Simulation summary

- SiH3CH3 on Si-terminated CoSi2(111) with 3.6 preadsorbed CO per nm², lateral cell area: 1.12 nm²: RPBE//rev-vdW-DF2 (remark: the same calculation in rev-vdW-DF2 missed its lab check on clean surfaces) adsorption energy E_ads (negative = bound) 0.17 eV, change in adsorption energy relative to the clean surface (positive = weaker binding) 0.04 eV
- BCl3 on GaAs(110) where each outermost Ga holds one OH and each outermost As holds one H, non-dissociative adsorption, θ = 0.74 nm⁻²: HSE06-D3//r2SCAN+rVV10 (remark: not checked against measurements; the surface is metastable, as it has a lower form; at best metastable, as a reacted form is lower in r2SCAN+rVV10) adsorption energy (negative if bound) -1.88 eV
- WF6 on an a-Si3N4 slab with 4.3 F and 4.3 NH groups per nm², non-dissociative adsorption, θ = 0.86 nm⁻²: rev-vdW-DF2//r2SCAN+rVV10 (remark: not checked against measurements; one small patch, and a learned potential made the glass; the surface is metastable, as it has a lower form; at best metastable, as a reacted form is lower in r2SCAN+rVV10) adsorption energy (negative if bound) -0.25 eV
- SiF4 on Ir(100): RPBE//rev-vdW-DF2 (remark: the same calculation in rev-vdW-DF2 missed its lab check) adsorption energy E_ads (negative = bound) 0.11 eV, reaction energy to form it from the gases HF, SiH4 and H2 -4.53 eV
- octafluorocyclobutane adsorbed on GaN(0001), with OH on three in four of the top Ga atoms and H2O on the rest, non-dissociative adsorption, θ = 0.95 nm⁻²: RPBE-D3//r2SCAN+rVV10 (remark: not checked against measurements; the slab has an unscreened polarization field; the surface is metastable, as it has a lower form) adsorption energy (negative if bound) -0.21 eV
- B2H6 adsorbed on single-layer WSe2 without a substrate, non-dissociative adsorption, θ = 0.66 nm⁻²: HSE06-D3//r2SCAN+rVV10 (remark: not checked against measurements) adsorption energy (negative if bound) -0.35 eV
- CH3NCH2 adsorbed on Si-terminated Mo3Si(110) precovered with 8.9 C per nm², 1.35 nm² cell: optB88-vdW//rev-vdW-DF2 (remark: the same calculation in rev-vdW-DF2 missed its lab check on clean surfaces; the surface itself rearranges; may include a further rebuilding of the surface) adsorption energy E_ads (negative = bound) -1.54 eV, change in adsorption energy relative to the clean surface (positive = weaker binding) 0.12 eV
- NiCp(NO) adsorbed on Si-terminated NiSi2(111) precovered with 2.6 N(CH3)2 per nm², lateral cell area: 1.15 nm²: optB88-vdW//rev-vdW-DF2 (remark: the same calculation in rev-vdW-DF2 missed its lab check on clean surfaces) adsorption energy E_ads (negative = bound) -1.48 eV, change in adsorption energy relative to the clean surface (positive = weaker binding) 0.23 eV
- ClF3 adsorbed on hydroxylated wurtzite ZnO(0001), with 5.6 bridging OH per nm², coverage 0.92 per nm², intact: ωB97M-V//r2SCAN+rVV10 (remark: not checked against measurements; partly dissociated, with a bond stretched by over 18%; the slab has an unscreened polarization field; at best metastable, as a reacted form is lower in r2SCAN+rVV10; a bond of the surface opens) adsorption energy (negative if bound) -1.60 eV
- SiH(CH3)3 adsorbed on (CH3)3CN-precovered Mo(110) with 2.9 (CH3)3CN per nm², lateral cell area: 1.75 nm²: RPBE//rev-vdW-DF2 (remark: the same calculation in rev-vdW-DF2 missed its lab check on clean surfaces) adsorption energy E_ads (negative = bound) 0.43 eV
- AlCl3 on EtCp-precovered (3.0 nm⁻²) Al/Ni-terminated NiAl(110), lateral cell area: 1.64 nm²: rev-vdW-DF2 (remark: this method missed its lab check on clean surfaces) adsorption energy E_ads (negative = bound) -1.43 eV
- O3 adsorbed on Rh(100): rev-vdW-DF2 (remark: this method missed its lab check; a stray imaginary mode, so a lower structure may lie near; some starts fell apart, so it may be short-lived) adsorption energy E_ads (negative = bound) -3.11 eV, formation energy relative to H2O(g) and H2(g) 5.48 eV
- octafluorocyclobutane adsorbed on fluorinated β-Ga2O3(010), with 2.9 terminal F and 8.7 bridging F per nm², non-dissociative adsorption, θ = 0.73 nm⁻²: ωB97M-V//r2SCAN+rVV10 (remark: not checked against measurements; the surface is metastable, as it has a lower form) adsorption energy (negative if bound) -0.67 eV
- hexafluoroacetylacetone (enol) adsorbed on hydroxylated bixbyite In2O3(111), with 3.4 bridging OH per nm², coverage 0.56 per nm², intact: rev-vdW-DF2//r2SCAN+rVV10 (remark: not checked against measurements; at best metastable, as a reacted form is lower in r2SCAN+rVV10) adsorption energy (negative if bound) -0.94 eV
- SiH3(NMe2) adsorbed on bare monoclinic WO3(001), non-dissociative adsorption, θ = 0.92 nm⁻²: ωB97M-V//r2SCAN+rVV10 (remark: not checked against measurements; at best metastable, as a reacted form is lower in r2SCAN+rVV10) adsorption energy (negative if bound) -0.99 eV
- CH3 on Ru(0001) at an initial Cp coverage of 1.3 nm⁻², lateral cell area: 1.59 nm²: r2SCAN+rVV10//rev-vdW-DF2 (remark: the same calculation in rev-vdW-DF2 missed its lab check on clean surfaces) adsorption energy E_ads (negative = bound) -2.36 eV